DFT results

Crystal & Symmetry & Method & Remark & E$_{form}$ [eV/atom] \\
\hline
ordered Sn$_{0.2}$Ge$_{0.1}$Si$_{0.7}$ & No. 8 & r2SCAN & doubtful: it includes the strain energy of another functional's geometry & 0.09 \\